First-principles data

When MgHgSe2 (P3m1, no. 156) is calculated with DFT-PBEsol (remark: doubtful: the gap is so narrow that the bands may be crossed or inverted), the calculated smallest direct gap is 0.111 eV.